First-principles data

| formula | space group | functional | real relative permittivity (n² − k²) at 633 nm | imaginary permittivity ε″ at 633 nm |
|---|---|---|---|---|
| CaAuGa₅ | P4/mmm | r2SCAN meta-GGA | -15 | 27 |
| MgSc2S3 | Pnma | r2SCAN meta-GGA | -2.5 | 2.5 |
| Sr₂SnSi | Amm2 | r2SCAN meta-GGA | 16 | 9.8 |
| HfIr₂Au | P4/mmm | r2SCAN meta-GGA | 16 | 22 |
| Y₂RhPt₃Ga₄ | P4̄m2 | r2SCAN meta-GGA | -2.9 | 15 |
| HfFe₆Ge₆ | P6/mmm | r2SCAN meta-GGA | 7.7 | 25 |
| Ti₆PtC₄ | Cmcm | r2SCAN meta-GGA | 5.3 | 15 |
| CoNi₆Pd | P4/mmm | r2SCAN meta-GGA | -17 | 22 |